monoclinic HfO2 (P21/c), N on O's site next to a vacancy of O, on the O site with 4 Hf neighbours at a mean 2.20 Å and the O site with 3 Hf neighbours at a mean 2.08 Å, net spin 0 μB at charge +1 and 1 μB at charge 0; HSE06 hybrid DFT (remark: such energies were too low in their lab check); vertical emission energy if radiative (electron capture at charge +1): 0.51 eV; vertical photoionization energy (electron release from charge 0): 2.86 eV
baddeleyite (zirconia), tin substituting for zirconium, total spin moment of 0 μB in the 0 charge state and 1 μB in the -1 charge state; r2SCAN meta-GGA (remark: one charge is never the lowest (negative U); the host also self-traps holes; such energies were too low in their lab check); vertical emission energy if radiative (hole capture at charge -1): 2.85 eV